{"formula": "BaSrMgP2", "sg": "Cmc21", "xc": "r2SCAN+rVV10", "formation energy [eV per atom]": -1.20}
{"formula": "Ca2IrGe2", "sg": "P4/mbm", "xc": "r2SCAN", "formation energy [eV per atom]": -0.70}
{"formula": "LiTl3F4", "sg": "Pmn2_1, No. 31", "xc": "r2SCAN", "formation energy [eV per atom]": -2.16}
{"formula": "Sc3Hf2TiN6", "sg": "C2/m, No. 12", "xc": "r2SCAN", "formation energy [eV per atom]": -2.09}